Calculated properties

Within rev-vdW-DF2//r2SCAN+rVV10, (cyclopentadienyl)tris(dimethylamido)hafnium adsorbed on a full inhibitor layer of octylphosphonic acid (bound by OctPO3H2 → PC8H18O3* + ½ H2; 5.4 per nm²) on bare Cu(111) (1.48 nm² cell) (remark: not checked against measurements) is found to have a molecular E_ads, negative for exothermic adsorption of -0.51 eV.

Within optB88-vdW//r2SCAN+rVV10, bis(1-dimethylamino-2-propoxo)nickel adsorbed on amorphous SiO2 with a methylated surface, used as a model of SiOCH, having 2.8 Si-CH3 and 1.4 OH per square nanometer (1.45 nm² surface unit cell) (remark: not checked against measurements; one patch of a glass that a learned potential made; the slab may have a lower form) is found to have a molecular E_ads, negative for exothermic adsorption of -1.56 eV.

Within ωB97M-V//r2SCAN+rVV10, H2 adsorbed on a full inhibitor layer of butyltrihydroxysilane (bound by Si(nBu)(OH)3 + OH* → SiC4H11O3* + H2O; 3.6 per nm²) on amorphous Al2O3 with 7.2 OH per nm² (1.11 nm² cell) (remark: r2SCAN+rVV10 missed its lab check on layers' densities and losses; one patch of a glass that a learned potential made; the slab has a lower form) is found to have a molecular E_ads, negative for exothermic adsorption of -0.04 eV.

Bis(acetylacetonato)dicarbonylruthenium adsorbed on Pt(111) (clean surface) (1.67 nm² surface unit cell) was studied in optB88-vdW//r2SCAN+rVV10 (remark: not checked against measurements; its electronic state is in doubt; the adsorbed molecule has a nearly broken bond), where its molecular E_ads, negative for exothermic adsorption equals -2.33 eV.

Within r2SCAN+rVV10, Mo(CO)6 adsorbed on a full inhibitor layer of butyltrihydroxysilane (bound by Si(nBu)(OH)3 → SiC4H11O3* + ½ H2; 5.6 per nm²), less one molecule per cell, on bare (100) face of TiN (1.78 nm² surface unit cell) (remark: not checked against measurements; its electronic state is in doubt) is found to have a molecular E_ads, negative for exothermic adsorption of -0.63 eV.

H2O adsorbed on a full inhibitor layer of pyrrole (bound by pyrrole → C4H4N* + ½ H2; 4.7 per nm²) on W(110) (clean surface) (1.48 nm² surface unit cell) was studied in RPBE//r2SCAN+rVV10 (remark: r2SCAN+rVV10 missed its lab check on layers' densities and losses), where its molecular E_ads, negative for exothermic adsorption equals -0.05 eV.

Tricarbonyl(trimethylenemethane)ruthenium adsorbed on a full inhibitor layer of butyl(dimethylamino)dimethylsilane (bound by SiMe2(nBu)(NMe2) → SiC8H20N* + ½ H2; 1.9 per nm²), less one molecule per cell, on Ru(0001) (clean surface) (1.57 nm² surface unit cell) was studied in rev-vdW-DF2//r2SCAN+rVV10 (remark: not checked against measurements), where its molecular E_ads, negative for exothermic adsorption equals -3.32 eV.

Within optB88-vdW//r2SCAN+rVV10, MoCl5 adsorbed on a full inhibitor layer of butylphosphonic acid (bound by BuPO3H2 → PC4H10O3* + H*; 2.8 per nm²), less one molecule per cell, on wurtzite-type CoO(0001) surface with a bridging OH coverage of 5.7 nm⁻² (model of the native oxide of Co) (1.40 nm² surface unit cell) (remark: not checked against measurements; includes a rearrangement of the surface; its electronic state is in doubt; this method nearly closes the oxide's gap) is found to have a molecular E_ads, negative for exothermic adsorption of -2.03 eV.